{"formula": "Zn2SnGeAs4", "sg": "I-4", "xc": "Boltzmann equation in r2SCAN", "r2SCAN Boltzmann-transport lattice thermal conductivity anisotropy (highest/lowest direction) at room temperature": 1.04, "smallest principal value of the lattice thermal conductivity tensor at room temperature from the Boltzmann transport equation with r²SCAN [W/(m K)]": 15.49, "mean relative phonon linewidth at room temperature (r2SCAN) [%]": 0.9, "average lattice thermal conductivity at room temperature from the Boltzmann transport equation with r2SCAN [W/(m K)]": 15.72}
{"formula": "Ag2FeGeS4", "sg": "Pmn21", "xc": "DFT-HSE06", "calculated smallest valence-to-conduction band separation at the same k-point [eV]": 2.17}
{"formula": "Th3P4-type La3Se4", "xc": "DFT-PBEsol", "shear modulus [GPa]": 33, "modulus of elasticity in tension [GPa]": 86}
{"formula": "BeZnSi2P4", "sg": "I-42m", "case": "temperature: 600, bands: hse06, carriers: electrons, doping: 19", "xc": "phonons at Γ and the response to a field (r2SCAN)", "ε_s (AMSET input)": 10.5, "ħω_po [meV]": 55}